antifluorite Li2O, +3.6% biaxial strain in the (110) plane by rigid-ion Morse (force field) → strain-induced change in total energy 13.80 meV/atom, mean in-plane normal stress in the tension-positive convention 7.129 GPa
WMoS2Se2 (P3m1), +4.5% biaxial strain in the (0001) plane by GFN1-xTB (tight binding) → strain-induced change in total energy 41.21 meV/atom, mean in-plane normal stress in the tension-positive convention 7.523 GPa
O3-NaRhO2, +1.5% biaxial strain in the (0001) plane, other dimensions held by PET-OMat-S (machine-learned potential) → strain-induced change in total energy 5.202 meV/atom, mean in-plane normal stress in the tension-positive convention 4.830 GPa
La2Ru6SiGe3 (P-6m2), -2.4% biaxial strain in the (0001) plane by PBEsol (remark: doubtful) → strain-induced change in total energy 18.48 meV/atom
rorisite (CaFCl) (P4/nmm), +3.6% biaxial strain in the (100) plane, other dimensions held by PBE → strain-induced change in total energy 13.05 meV/atom, mean in-plane normal stress in the tension-positive convention 2.955 GPa
ordered Sn0.1Si0.4Ge0.5 (I-4m2), +1% uniaxial strain along [110], other dimensions held by PET-MAD-S 1.6 (machine-learned potential) → strain-induced change in total energy 0.819 meV/atom, uniaxial stress (+ tensile, − compressive) 1.134 GPa
trigonal Cs3Sb2Br9, +1% uniaxial strain along [1-100] by PBE → strain-induced change in total energy 0.132 meV/atom, uniaxial stress (+ tensile, − compressive) 0.104 GPa
TaVMoSi6 (P2), +1.2% biaxial strain in the (001) plane by PET-OMat-S (machine-learned potential) → strain-induced change in total energy 5.306 meV/atom, mean in-plane normal stress in the tension-positive convention 5.078 GPa
Pd5CoSi2Ge (Amm2), -2% uniaxial strain along [100] by PET-OMat-S (machine-learned potential) → strain-induced change in total energy 1.330 meV/atom, uniaxial stress (+ tensile, − compressive) -1.407 GPa
cubic NaTaO3 (Pm-3m), +4.5% shear strain between [110] and [001] by LDA → strain-induced change in total energy 6.006 meV/atom, τ_shear 3.539 GPa
NaSbSeTe, nanosheet, -2.4% uniaxial strain along a shortest lattice vector by PBEsol → strain-induced change in total energy 3.025 meV/atom, in-plane uniaxial stress (+ tensile, − compressive) -1.720 N/m
TiCo6Ge6 (P6/mmm), -3.6% biaxial strain in the (11-20) plane, other dimensions held by PBEsol (remark: doubtful) → strain-induced change in total energy 58.93 meV/atom
Si3H (P-3m1), +2% biaxial strain in the (0001) plane by rev-vdW-DF2 → strain-induced change in total energy 8.092 meV/atom, mean in-plane normal stress in the tension-positive convention 3.532 GPa
ordered In0.25Ga0.75Se (P3m1), -2.4% uniaxial strain along [11-20] by revPBE+D3(BJ) → strain-induced change in total energy 3.401 meV/atom, uniaxial stress (+ tensile, − compressive) -1.823 GPa
AgGaSeTe (Cc), +1.2% biaxial strain in the (001) plane by PBEsol → strain-induced change in total energy 1.186 meV/atom, mean in-plane normal stress in the tension-positive convention 0.608 GPa
Sn2GeTe3 (P-3m1), -2% biaxial strain in the (11-20) plane by PBEsol (remark: doubtful) → strain-induced change in total energy 6.925 meV/atom